Formula, Case, Method, Remark, Binding energy (positive if bound) relative to interstitial H 7.3 Å into the In0.5Ga0.5As (Fermi level at the VBM of In0.5Ga0.5As) [eV], Binding energy (positive if bound) relative to interstitial H 7.3 Å into the In0.5Ga0.5As (Fermi level at mid-gap of In0.5Ga0.5As) [eV], Binding energy (positive if bound) relative to interstitial H 7.3 Å into the In0.5Ga0.5As (Fermi level at the CBM of In0.5Ga0.5As) [eV]
V_As–H complex near the Al2O3/cation-terminated In0.5Ga0.5As(001) interface, "4.9 Å into the In0.5Ga0.5As from interface 1, its upper cation-terminated (001) face against Al2O3", hybrid DFT (HSE06), one site in one model; includes a wider rearrangement of the stack; not checked against measurements, 1.00, 1.00, 1.45